## tetragonal TlSe [I4/mcm], temperature: 300, carriers: electrons, doping: 19
strained cells' stresses (r²SCAN+rVV10) results
longitudinal modulus, as AMSET was given it: 51 GPa

## lithium lutetium arsenide (Li3LuAs2) [P-3m1]
DFT-r2SCAN results
density: 5.70 g/cm³
energy above competing phases: 4 meV/atom
cohesive energy: 3.58 eV/atom

## LaTeBr [Pmmn]
DFT-HSE06 results
computed band gap: 2.7 eV

## LiRhF$_4$ [I4$_1$md]
DFT-r2SCAN results
density: 4.70 g/cm³
energy above competing phases: -6 meV/atom
cohesive energy: 4.04 eV/atom

## BaAuTl$_3$ [I4mm]
r²SCAN+rVV10 results
volume: 29 Å³ per atom

## NaTlS$_2$ [R-3m]
DFT-r2SCAN results
net moment: 0.0 μB per atom

## Sr$_3$Ga$_2$Se$_6$ [C2/c]
r²SCAN+rVV10 with independent particles and HSE06's gap, at long wavelengths results
long-wave birefringence by independent particles: 0.077
long-wave refractive index by independent particles: 2.37

## Ba$_3$Zn$_2$As$_2$O$_2$ [R-3m]
DFT-r2SCAN results
computed Kane energy of the transition across the least direct gap: 9.70 eV
computed height of the onset of absorption above the band gap: 0.05 eV

## NbS$_2$Cl$_2$ [C2/m]
r²SCAN+D3 results
density: 3.50 g/cm³
energy above competing phases: -54 meV/atom
experiment: density 3.45 g/cm³ (monoclinic, X-ray density)

## Na$_3$CuGeS$_4$ [C2]
rev-vdW-DF2 results
net moment: 0.0 μB per atom

## tetragonal RbCrF$_3$ perovskite [I4/mcm]
r²SCAN+rVV10 results
net moment: 0.0 μB per atom

## Cu$_2$HfBr$_6$ [R-3]
r²SCAN+rVV10 results
density-of-states mass of the electrons: 5.94 mₑ
electron mass in the lightest direction: 1.11 mₑ
electron mass in the heaviest direction: 25.05 mₑ
electrons' distance to the next band at their edge: 0.33 eV
density-of-states mass of the holes: 7.09 mₑ
hole mass in the lightest direction: 1.90 mₑ

## Na$_2$AlO$_2$ [R-3m]
r²SCAN+rVV10 results
ratio of the second-greatest to the greatest of the three principal plasma energies: 1

## K2MgTe2 [Ibam]
DFT-r2SCAN results
electronic permittivity by r2SCAN: 3.96

## Cs$_3$Ag$_2$Ge$_2$Cl$_9$ [Cm]
DFT-r2SCAN results
volume: 30 Å³ per atom

## SrHf(BO$_3$)$_2$ [R-3]
DFT-HSE06 results
computed least direct gap: 7.17 eV